Task: estimate the LAK on r2SCAN geometries result for an In atom (with a share of the trapped electrons; neighbours O at 2.07, 2.15, 2.25 and 2.35 Å; nearest metal In at 2.80 Å; 2.66 Å from the defect) at interstitial H (charge -1; as a hydroxyl; nearest metals Ga at 2.4 Å, Ga at 2.5 Å, Zn at 2.5 Å, Ga at 2.6 Å and In at 2.7 Å) in a-InGaZnO4 model prepared by cooling at 3 K/ps (remark: such values missed their lab check, which had only other elements; a learned potential made the glass; metals trap two of the electrons, and in HSE06 such forms are almost never as stable as charge +1; includes a lasting rearrangement of the glass; the sign means little, as η is near 1).
Answer: nuclear quadrupole interaction constant C_Q(¹¹⁵In) -263 MHz and asymmetry ηQ of the quadrupole coupling tensor 0.83